Simulation summary

compound & space group & system & functional & remark & result & lab value \\
\hline
InS & C2/m & sheet, 5 layers & HSE03 & - & electron affinity 4.06 eV & - \\
PbGeCSi & R3m & (11-20) surface, 7.6 Å film & GGA-PBEsol & - & work function φ 4.28 eV & - \\
tetragonal ZrO2 & - & - & GGA-PBE & - & theoretical Eg 4.03 eV & band gap = 5.8 eV (tetragonal) \\
Hg2CdTe3 & Imm2 & - & AM05 & doubtful: it includes the strain energy of another functional's geometry & enthalpy of formation -0.25 eV per atom & - \\
(100)-oriented HfO2 surface & C2/m & 12.6-Å-thick slab & r²SCAN & - & ionisation energy 5.90 eV & - \\
CuAgTi2 & P4mm & Zr_Ti (next to 2 Ag, 4 Cu and 8 Ti), 1 of 16 replaced & GGA-PBEsol & - & DOS within ~0.4 eV of EF 0.607 states/eV per atom & - \\
ordered GaSe0.625S0.375 & P1 & Br_S (site 2 of 3), 1 of 6 replaced & SevenNet-l3i5+D3(BJ) (machine-learned potential) & - & ΔE_sub 0.19 eV & - \\
Sn2TiS3Se3 & P3m1 & Bi_Sn (next to 3 S and 3 Se), Bi doping level: 12.5% & LDA & - & DOS within ~0.4 eV of EF 0.226 states/eV per atom & - \\
GeO2 & - & film with its surfaces parallel to the (001) planes, ~7 Å thick, outermost Ge replaced by Si & GGA-PBE & - & ionisation energy 7.56 eV & - \\
CdMgSSe & Pmm2 & - & GGA-PBE & - & theoretical largest energy gap near the Fermi level 1.847 eV; theoretical E_LUMO − E_HOMO 1.847 eV & - \\
MoSSe & Imm2 & - & PBE+D3(BJ) & - & cell length a 3.213 Å; lattice parameter b 24.91 Å; c-axis lattice parameter 5.553 Å; density 6.187 g/cc; mean nearest-neighbour distance 2.439 Å; mean interlayer spacing ⟨d⟩ 6.227 Å & - \\
ordered CdSe0.25Te0.75 & Pm & - & PET-OMAD-S (machine-learned potential) & - & mean atomic volume 32.7 Å^3/atom & - \\
Mo9B5P & Amm2 & middle pair & r²SCAN & - & cell length a 9.489 Å; lattice parameter b 8.518 Å; c-axis lattice parameter 8.756 Å; minimum P–P separation 3.141 Å & - \\
Cd2GaTaP4 & Pmm2 & - & PBE0 & - & theoretical largest energy gap near the Fermi level 1.333 eV; theoretical E_LUMO − E_HOMO 1.333 eV & - \\
Zn4S3Se & Cm & (010) surface, 3.9 Å film & MACE-MPA-0 (machine-learned potential) & - & surface energy σ 0.30 J/m^2 & - \\
SrSnS3 & Pnma & Bi substituting for Sn, 1 in 8 & HSE06 & - & theoretical largest energy gap near the Fermi level 0.794 eV; theoretical E_LUMO − E_HOMO 0.000 eV; maximum local spin moment 0.135 μ_B & - \\
In4Ga4As4Bi3Sb & R3m & - & PET-OMat-S (machine-learned potential) & - & G_Hill 23.46 GPa; modulus of elasticity (Hill average) 59.17 GPa; second-order elastic constant C11 78.47 GPa; second-order elastic constant C12 28.17 GPa; second-order elastic constant C13 18.28 GPa; second-order elastic constant C33 85.21 GPa & - \\
GaNaSe2 & I4/mcm & neutral Va_Se, 32-atom supercell, referenced to the pure elements & PET-OMat-S (machine-learned potential) & - & defect formation enthalpy ΔHf 2.36 eV & - \\
InGaSe2 & P3m1 & sheet, 4 layers & HSE06@PBE & - & theoretical Eg 1.25 eV & - \\
MnFePBr & Pmm2 & sheet, 1 layer & LDA & - & magnetization M 1.00 μ_B/atom & - \\
HfMoSi & Pnma & - & GGA-PBEsol & - & mean atomic volume 16.2 Å^3/atom & - \\
C15 TaV2 & Fd-3m & neutral H interstitial, 24-atom cell, V-rich & WC & doubtful: it includes the strain energy of another functional's geometry & defect formation enthalpy ΔHf -0.94 eV & - \\
Hf2CS & R-3m & neutral S vacancy, 28-atom cell & GGA-PBE & - & mean outward NN displacement Δr around the defect -0.026 Å; maximum atomic displacement in the host lattice 0.030 Å & - \\
SnCdS2 & R3m & ultrathin sheet, 2L & rev-vdW-DF2 & doubtful & electron affinity 5.76 eV & - \\
Sn3STe2 & P-3m1 & - & r²SCAN & - & cell length a 4.377 Å; c-axis lattice parameter 10.67 Å & - \\
ordered BiBr2.5Cl0.5 & - & ultrathin sheet & HSE06@PBE & doubtful & electron affinity 4.04 eV & - \\
Fe7Co & Im-3m & Au substituting for Co, 1 in 4 & GGA-PBE & doubtful & M_tot per cell 74.67 μ_B & - \\
(001)-oriented rock-salt CsCl surface & Fm-3m & 6.9-Å-thick slab & HSE06 & - & theoretical Eg 5.78 eV & bulk CsCl (Pm-3m): band gap = 8.2 eV \\
(001)-oriented c-Si surface & - & 6.8-Å-thick slab passivated with hydrogen & HSE06 & - & theoretical Eg 2.41 eV & bulk Si (Fd-3m): band gap = 1.09 eV (pure) \\
ZrSSe & P3m1 & ultrathin sheet, 1-layer & LDA & - & cleavage energy 0.26 J/m^2 & - \\
Al2GaIn2As5 & Cm & - & PW91 & doubtful: it includes the strain energy of another functional's geometry & enthalpy of formation -0.36 eV per atom & - \\
BaPbTi2O6 & I4mm & - & LDA & - & enthalpy of formation -3.05 eV per atom & - \\